Computed values

| formula | case | theory | remark | mean bond distance from surface O to its 2 nearest-neighbor cations [Å] | Bader partial charge averaged over surface oxygen atoms bridging 2 cations [e] | mean bond distance from surface O to its 3 nearest-neighbor cations [Å] | Bader partial charge averaged over surface oxygen atoms bridging 3 cations [e] | mean bond distance from surface O to its 4 nearest-neighbor cations [Å] | Bader partial charge averaged over surface oxygen atoms bridging 4 cations [e] |
|---|---|---|---|---|---|---|---|---|---|
| antipolar o-Hf0.5Zr0.5O2 (001) film (Pbca, freestanding, 6 cation layers thick) | indexed on a 10.0 × 5.2 × 5.1 Å cell, Hf and Zr in alternate planes, in-plane lattice relaxed, with areas as cut, bare | r²SCAN+rVV10 | not checked against measurements | 2.00 | -1.26 | 2.12 | -1.32 | 2.23 | -1.36 |
| freestanding ZrO2 membrane with (-111) faces and 4 cation layers, derived from the monoclinic P21/c polymorph | adsorbate-free | r²SCAN+rVV10 | not checked against measurements | 1.98 | -1.21 | 2.15 | -1.34 | 2.20 | -1.37 |